First-principles data

When a (110)-oriented surface of GeSe2 (germanium diselenide) in I-42d (thickness t = 12.8 Å) is calculated with HSE06, the E_vac − E_VBM is 6.8 eV.
We ran PBE+U+D3(BJ) on N_O in RbCuO in I4/mmm (dopant: N, 25%) (remark: doubtful) and found that its calculated widest DOS gap near the Fermi level E_F is 0.609 eV.
We ran PBE on a (010)-oriented surface of TaNbCS in Imm2 (thickness t = 9.5 Å) (remark: doubtful: it includes the strain energy of another functional's geometry) and found that its surface energy is 2.3 J m-2.
We ran r²SCAN on a two-dimensional (2D) nanosheet of ordered Al0.75Ga0.25Te and found that its alloy formation energy referenced to the corresponding AlTe and GaTe sheets is -9.056 meV per atom.
When the (010) surface of Ni5CuAl6 in Cmmm (18.3 Å film) is calculated with PBEsol, the density of states within about 0.2 eV of the Fermi energy is 0.418 states/eV per atom.
Measurements on bulk Na3Sb (α, P63/mmc) find a band gap of 1.1 eV. We ran HSE06@PBE on a (10-10)-oriented surface of Na3As-type sodium antimonide (thickness t = 4.6 Å) and found that its calculated smallest direct gap is 0.851 eV.
When a slab model of the (010) surface of TiSi (titanium monosilicide) (around 8 angstroms thick, outermost titanium swapped out for tantalum) is calculated with AM05, the density of states within about 0.2 eV of the Fermi energy is 0.704 states/eV per atom.
We ran SevenNet-0 (machine-learned potential) on Cl_O in CuO (copper(II) oxide) in P4_2/mmc (1-in-16 replacement) and found that its substitution energy E_sub is 1.3 eV.
When ordered ZrSe1.5S0.5 in P2_1 is calculated with r2SCAN+D3(BJ), the CBM effective mass is 0.60 m0.
When a neutral Zn vacancy in MgZnO2 in R-3m (32-atom cell) is calculated with vdW-DF-C09, the net spin magnetic moment per cell is 1.979 Bohr magnetons and the maximum site-projected spin moment is 0.287 Bohr magnetons.
We ran PBE on Na3LiC2O6 in Cm and found that its CBM effective mass is 0.68 m0.
We ran PBE+rVV10L+U on C_N (next to 3 Hf and 3 Ti) in HfZrTiN3 in P3m1 (1-in-12 replacement) and found that its density of states within about 0.4 eV of the Fermi energy is 0.322 states/eV per atom.
We ran PBE on a (110)-oriented surface of Zr2CN in P4/mmm (thickness t = 6.9 Å) (remark: doubtful: it includes the strain energy of another functional's geometry) and found that its surface energy is 1.4 J m-2.
We ran mBJ on ScInN2 in R-3m and found that its calculated widest DOS gap near the Fermi level E_F is 2.740 eV and its calculated occupied-unoccupied gap is 2.740 eV.
When neutral N_i in ordered Sc0.5Ga0.5N in P3m1 (supercell size: 36 atoms) is calculated with r²SCAN, the net spin magnetic moment per cell is 1 Bohr magnetons and the maximum site-projected spin moment is 0.423 Bohr magnetons.
When the (111) surface of Cu in Fm-3m (8.3 Å film) is calculated with PBEsol, the density of states within about 0.2 eV of the Fermi energy is 0.333 states/eV per atom.
We ran HSE06 on T′-neodymium cuprate and found that its magnetization M is 0.9 μ_B/atom.
We ran GFN1-xTB (tight binding) on neutral V_Nb (next to 6 Se) in ordered NbWS1.5Se2.5 in P3m1 (supercell size: 36 atoms) and found that its density of states within about 0.4 eV of the Fermi energy is 0.565 states/eV per atom.
We ran PBE on a (100)-oriented surface of ScCuP2 in P4/nmm (thickness t = 3.6 Å) and found that its density of states within about 0.2 eV of the Fermi energy is 0.287 states/eV per atom.
When neutral O_i in GeSi4C in P3m1 (24-atom simulation cell, with respect to the elemental phases) is calculated with SCAN (remark: doubtful: it includes the strain energy of another functional's geometry), the defect formation energy is -3.2 eV.
When Au2Cu2InSn3 in P3m1 is calculated with PBEsol, the mass per unit volume is 10.23 g/cc, the average nearest-neighbour interatomic distance is 2.661 Å, the a-axis lattice constant is 4.210 Å, the cell parameter along the c axis is 10.49 Å, the mean separation ⟨d⟩ between tin and its 6 closest neighbors is 2.765 Å and the mean separation ⟨d⟩ between indium and its 6 closest neighbors is 2.761 Å.
We ran PBEsol on the (11-20) surface of TiTaC in P3m1 (6.1 Å film) and found that its average nearest-neighbour interatomic distance is 2.062 Å, its film thickness (nucleus to nucleus) is 4.512 Å and its shortest nearest-neighbor distance is 2.020 Å.
We ran PBE on a (010)-oriented surface of GdScSi2 in Amm2 (thickness t = 8.3 Å) and found that its magnetization M is 1.9 μ_B/atom.
When C substituting for N (next to 2 Hf and 4 Zr) in HfZrN2 in P4/mmm (1 in 16) is calculated with PBEsol, the substitution energy E_sub is 1.6 eV.